r2SCAN+rVV10 gives a free-standing (-101) film of 8 cation layers cut from monoclinic (P21/c) HfO2 (at -1.5% biaxial strain, bare) (remark: this method missed its lab check) a Δd_1,2/d_bulk (cation layers counted from the surface, average of both surfaces) of -5.7 %, a Δd_2,3/d_bulk (cation layers counted from the surface, average of both surfaces) of 1.3 %, a Δd_3,4/d_bulk (cation layers counted from the surface, average of both surfaces) of 1.4 % and a Δd_4,5/d_bulk (cation layers counted from the surface, average of both surfaces) of -0.4 %.